First-principles data

SnZn3O4 (P3m1) | PBEsol | mean atomic volume 13.2 Å^3/atom
WMo₃Se₄Te₄ (#6), As substitutional on Te (AsTe) (site 4 of 4), 25% As | rev-vdW-DF2 | a 5.856 angstrom | b 3.406 angstrom | c-axis lattice parameter 13.30 angstrom | mean dopant-site bond length (CN = 3) 2.560 angstrom | relative change in mean atomic volume -3.827 %
In₃As₂Sb (#156), Sn substitutional on Sb (SnSb), 1 in 4 | PBE (remark: doubtful: it includes the strain energy of another functional's geometry) | substitutional energy 0.64 eV
MnNiP (P-62m), neutral Mn vacancy, 27-atom cell, from the pure elements | r2SCAN (remark: doubtful: it includes the strain energy of another functional's geometry) | ΔEf 0.40 eV